[TaO(OH)3(H2O)2](aq) + CH4N2O(aq) = [Ta(CH4N2O)(OH)5](aq) + H2O, ligand, in any protonation state: urea | ωB97M-V/C-PCM//B3LYP-D4 with no outer waters (remark: not checked against measurements, and ωB97M-V/SMD's mean absolute error on binding constants is 8.1 log units) | log K at 25 °C: 6.1
[Ge(OH)5]⁻(aq) + Cl⁻(aq) + H⁺(aq) ⇌ [GeCl(OH)4]⁻(aq) + H2O | r²SCAN-D4/SMD//B3LYP-D4 with no outer waters and a literature proton hydration energy (remark: not checked against measurements, and ωB97M-V/SMD's mean absolute error on binding constants is 8.1 log units) | log K at 25 °C: 12.0
aqueous equilibrium [AsO2(OH)2]⁻ + C2H2O4 ⇌ [As(C2O4)(OH)4]⁻, ligand, in any protonation state: oxalate | ωB97M-V/SMD//B3LYP-D4 with 12 explicit outer waters plus a DLPNO-CCSD(T) correction found without them (remark: not checked against measurements, and ωB97M-V/SMD's mean absolute error on binding constants is 1.8 log units) | log K at 25 °C: -5.2
reaction of [TaO(OH)3(H2O)2] with C5H8O2 in water to give [Ta(C5H7O2)(OH)4] and 2 H2O, ligand, in any protonation state: acetylacetonate | ωB97M-V/SMD//B3LYP-D4 with 12 explicit outer waters (remark: not checked against measurements, and ωB97M-V/SMD's mean absolute error on binding constants is 1.8 log units) | log K at 25 °C: 4.2 | standard reaction free energy ΔG° at 25 °C: -23.9 kJ mol⁻¹
reaction of [TaO(OH)3(H2O)2] with C3H4O4 in water to give [Ta(C3H2O4)(OH)3(H2O)] and 2 H2O, ligand, in any protonation state: malonate | LC-ωPBE-D3(BJ)/SMD//B3LYP-D4 with no outer waters (remark: not checked against measurements, and ωB97M-V/SMD's mean absolute error on binding constants is 8.1 log units) | log K at 25 °C: 10.1
the aqueous equilibrium [TaO(OH)3(H2O)2] + C2F3O2⁻ + H⁺ ⇌ [Ta(C2F3O2)(OH)4(H2O)] + H2O, ligand, in any protonation state: trifluoroacetate | LC-ωPBE-D3(BJ)/SMD//B3LYP-D4 with no outer waters and a literature proton hydration energy (remark: not checked against measurements, and ωB97M-V/SMD's mean absolute error on binding constants is 8.1 log units) | log K at 25 °C: 7.6
reaction of [TaO(OH)3(H2O)2] with C4H7NO4 in water to give [Ta(C4H5NO4)(OH)3] and 3 H2O, ligand, in any protonation state: iminodiacetate | ωB97M-V/C-PCM//B3LYP-D4 with no outer waters (remark: not checked against measurements, and ωB97M-V/SMD's mean absolute error on binding constants is 8.1 log units) | log K at 25 °C: 17.9
[Zr(OH)4(H2O)2](aq) + C2F3O2⁻(aq) + H⁺(aq) ⇌ [Zr(C2F3O2)(OH)3(H2O)2](aq) + H2O, ligand, in any protonation state: trifluoroacetate | DLPNO-CCSD(T)/CBS//B3LYP-D4 plus ωB97M-V/SMD solvation with no outer waters and a literature proton hydration energy (remark: not checked against measurements, and ωB97M-V/SMD's mean absolute error on binding constants is 8.1 log units) | log K at 25 °C: 8.0
the aqueous equilibrium [WO2(C2H3O2)(OH)3]²⁻ + C2H4O2 ⇌ [WO2(C2H3O2)2(OH)2]²⁻ + H2O, ligand, in any protonation state: acetate | DLPNO-CCSD(T)/CBS//B3LYP-D4 plus ωB97M-V/SMD solvation with no outer waters (remark: not checked against measurements, and ωB97M-V/SMD's mean absolute error on binding constants is 8.1 log units) | log K at 25 °C: 3.6
[Hf(OH)4(H2O)2](aq) + HSO4⁻(aq) + H⁺(aq) ⇌ [Hf(SO4)(OH)2(H2O)3](aq) + H2O, ligand, in any protonation state: sulfate | ωB97M-V/SMD//B3LYP-D4 with 12 explicit outer waters plus a DLPNO-CCSD(T) correction found without them (remark: not checked against measurements, and ωB97M-V/SMD's mean absolute error on binding constants is 1.8 log units) | log K at 25 °C: 11.4
[Zr(OH)4(H2O)2](aq) + H3PO4(aq) = [Zr(HPO4)(OH)2(H2O)3](aq) + H2O, ligand, in any protonation state: phosphate | LC-ωPBE-D3(BJ)/SMD//B3LYP-D4 with no outer waters (remark: not checked against measurements, and ωB97M-V/SMD's mean absolute error on binding constants is 8.1 log units) | log K at 25 °C: 11.2
the aqueous equilibrium [NbO(O2)2(H2O)2]⁻ + H2O2 ⇌ [Nb(O2)3(H2O)]⁻ + 2 H2O, ligand, in any protonation state: peroxide | ωB97M-V/SMD//B3LYP-D4 with 12 explicit outer waters plus a DLPNO-CCSD(T) correction found without them (remark: not checked against measurements, and ωB97M-V/SMD's mean absolute error on binding constants is 1.8 log units) | log K at 25 °C: 2.6
aqueous equilibrium [TiO(H2O)5]²⁺ + Cl⁻ + H⁺ ⇌ [TiCl(OH)(H2O)4]²⁺ + H2O | PBE0-D3(BJ)/SMD//B3LYP-D4 with 12 explicit outer waters (remark: not checked against measurements, and ωB97M-V/SMD's mean absolute error on binding constants is 1.8 log units) | log K at 25 °C: -2.9
substitution step from [NbOF(OH)3(H2O)]⁻ to [NbOF2(OH)2(H2O)]⁻ in water (HF consumed, H2O released) | PBE0-D3(BJ)/SMD//B3LYP-D4 with no outer waters (remark: not checked against measurements, and ωB97M-V/SMD's mean absolute error on binding constants is 8.1 log units) | log K at 25 °C: 9.6
the aqueous equilibrium [VO2(OH)2]⁻ + C4H6O6 ⇌ [VO2(C4H4O6)(H2O)]⁻ + H2O, ligand, in any protonation state: L-tartrate | LC-ωPBE-D3(BJ)/SMD//B3LYP-D4 with no outer waters (remark: not checked against measurements, and ωB97M-V/SMD's mean absolute error on binding constants is 8.1 log units) | log K at 25 °C: 2.6
substitution step from [SbF(OH)5]⁻ to [SbF2(OH)4]⁻ in water (HF consumed, H2O released) | LC-ωPBE-D3(BJ)/SMD//B3LYP-D4 with no outer waters (remark: not checked against measurements, and ωB97M-V/SMD's mean absolute error on binding constants is 8.1 log units) | log K at 25 °C: 7.9